CO_ad → Cad + O_ad on Al/Ru-terminated RuAl(110) by rev-vdW-DF2 (remark: not checked against measurements) => reaction energy (each species adsorbed separately) -0.01 eV